DFT results

Meep, on r²SCAN+U gives FePt12O16 [Fm-3] a wire grid polarizer contrast ratio at 365 nm of 18.0 dB and a WGP transmittance at 365 nm of 67 %.
Meep, on r²SCAN predicts that orthorhombic VRe2B [Cmcm] has a wire grid polarizer contrast ratio at 365 nm of 43.9 dB and a WGP transmittance at 365 nm of 62 %.
Meep, on r²SCAN gives hexagonal YZnGa [P6_3mc] (gap: HSE06, wavelength: 365, period: 100, width: 30, height: 150) a wire grid polarizer contrast ratio at 365 nm of 28.4 dB and a WGP transmittance at 365 nm of 65 %.
Meep, on r²SCAN predicts that hexagonal Re6CN [P-6m2] has a wire grid polarizer contrast ratio at 365 nm of 36.3 dB and a WGP transmittance at 365 nm of 65 %.
Meep, on r²SCAN with the gap of HSE06 gives TmSiO [R-3m] a wire grid polarizer contrast ratio at 365 nm of 19.7 dB and a WGP transmittance at 365 nm of 70 %.
Meep, on r²SCAN predicts that cubic MgHf3N4 [Pm-3m] has a wire grid polarizer contrast ratio at 365 nm of 1.1 dB and a WGP transmittance at 365 nm of 92 %.
Meep, on r²SCAN predicts that trigonal La6Al14Sn20Sb19 [P-3m1] (gap: HSE06, wavelength: 365, period: 100, width: 30, height: 150) has a wire grid polarizer contrast ratio at 365 nm of 54.6 dB and a WGP transmittance at 365 nm of 59 %.
Meep, on r²SCAN predicts that hexagonal W4Re3CN2 [P-6m2] has a wire grid polarizer contrast ratio at 365 nm of 64.5 dB and a WGP transmittance at 365 nm of 58 %.
Meep, on PBEsol with the gap of HSE06 gives half-Heusler ScPtSb [F-43m] (gap: HSE06, wavelength: 365, period: 100, width: 30, height: 150) a wire grid polarizer contrast ratio at 365 nm of 47.4 dB and a WGP transmittance at 365 nm of 60 %.
Meep, on r²SCAN+rVV10 with the gap of HSE06 gives tetragonal Li2MgCdBi2 [P-4m2] a wire grid polarizer contrast ratio at 365 nm of 53.8 dB and a WGP transmittance at 365 nm of 57 %.
Meep, on r²SCAN gives ErNbRu2 [Fm-3m] a wire grid polarizer contrast ratio at 365 nm of 45.4 dB and a WGP transmittance at 365 nm of 61 %.
Meep, on r²SCAN+rVV10 gives Ta2W3Ge2Si8 [C2] a wire grid polarizer contrast ratio at 365 nm of 59.5 dB and a WGP transmittance at 365 nm of 58 %.